Calculated properties

With r²SCAN, we obtain for O8PVY2 (I-4m2, no. 119) ((001) biaxial strain, ε = -3%) a calculated VBM–CBM gap of 3.37 eV.
With PET-OMat-S (machine-learned potential), we obtain for cotunnite-type calcium difluoride (-3% strain along the [010] axis, no transverse cell relaxation) an energy difference ΔE with respect to the unstrained lattice of 3.998 meV/atom and a uniaxial stress (tension positive) of -3.396 GPa.
Calculations on TaW6Mo (P2/m) (-2% biaxial strain in the (001) plane) with PBE+SOC yield a calculated VBM–CBM gap of 0.00 eV.
Calculations on Sn3C2Ge (P63mc) (-0.75% biaxial strain in the (0001) plane) with revTPSS yield an electronic density of states near the Fermi level (within about 0.4 eV) of 0.243 states/eV per atom, an energy difference ΔE with respect to the unstrained lattice of 1.226 meV/atom and a mean biaxial stress (tension positive) of -1.217 GPa.
Calculations on ZrCd3 (I4/mmm) with revTPSS (remark: doubtful: it includes the strain energy of another functional's geometry) yield a formation energy from the elements of -0.10 eV atom⁻¹.
Calculations on the magnesium zinc oxide Mg4Zn3O7 (R-3m, no. 166) (R-3m chemical order, 14% hetero-pairs) with rigid-ion Morse (force field) yield a total energy with respect to the R-3m configuration with 43% unlike-atom pairs of 0.271 meV/atom.
Calculations on the platinum palladium silicide PtPdSi2 (Pmc21, no. 26) ((001) biaxial strain, ε = +2%) with PBEsol yield an atomic volume of 15.1 Å3/atom.
With r²SCAN+rVV10, we obtain for MoSeTe (P-3m1, no. 164) (remark: doubtful: it includes the strain energy of another functional's geometry) a formation energy from the elements of -0.48 eV atom⁻¹.
Calculations on 1T-tantalum(IV) sulfide (pressurized to 2 GPa) with PBE+D3(BJ) yield a lowest Γ-point phonon frequency excluding acoustic modes (imaginary reported as negative) of 235.6 cm^-1.
With GFN1-xTB (tight binding), we obtain for Ag3CuI4 (P-43m) an average electron effective mass of 0.30 m_e.
Calculations on a 2D sheet of stannous oxide (SnO) (uniaxially strained by +2.4% along a shortest lattice vector) with PBE yield a harmonic average of the effective mass of holes over crystal directions of 4.454 m_e, an energy difference ΔE with respect to the unstrained lattice of -0.112 meV/atom and a uniaxial stress as force per unit width (positive for tension) of -0.041 N/m.
With PBE, we obtain for the iron tantalum silicide Fe4Ta4Si7 (I4/mmm, no. 139) a largest local spin magnetic moment μ_spin of 0.000 μ_B.